First-principles data

When a substitutional indium impurity at the gallium site in GaAlO3 in R3c, no. 161 (on 1 of 8 sublattice sites) is calculated with WC (remark: doubtful: it includes the strain energy of another functional's geometry), the substitution energy is 1.3 eV.
When a substitutional calcium impurity at the lanthanum site in La2NP in R-3m, no. 166 (on 1 of 14 sublattice sites) is calculated with SevenNet-0 (machine-learned potential), the substitution energy is 0.9 eV.
When a substitutional gold impurity at the nickel site in CoNiSi4 in R-3m, no. 166 (on 1 of 4 sublattice sites) is calculated with DFT (PBEsol), the substitution energy is 2.3 eV.
When B substituting for C in Ti2CN in R-3m (1 in 7) is calculated with DFT (PBEsol), the substitution energy is 1.0 eV.
We ran DFT (PBE) on a substitutional germanium impurity at the nitrogen site (site 2 of 2) in beta-trisilicon tetranitride (on 1 of 16 sublattice sites) and found that its substitution energy is 7.5 eV.
We ran PET-MAD-S 1.6 (machine-learned potential) on Li substituting for Mg (3-fold site) in Mg2AsI in P3m1 (under -0.75% of biaxial strain in the (0001) plane (on the ordered crystal's own axes), 1 in 18) and found that its substitution energy is 1.1 eV.
We ran DFT (r2SCAN) on a substitutional indium impurity at the silicon site (site 3 of 9) in ordered Ge0.1Si0.9 in Cm, no. 8 (on 1 of 27 sublattice sites) (remark: doubtful) and found that its substitution energy is 1.1 eV.
When a substitutional bismuth impurity at the tellurium site (next to 3 Ti) in TiMoSe2Te2 in P3m1, no. 156 (on 1 of 8 sublattice sites) is calculated with rev-vdW-DF2, the substitution energy is 0.8 eV.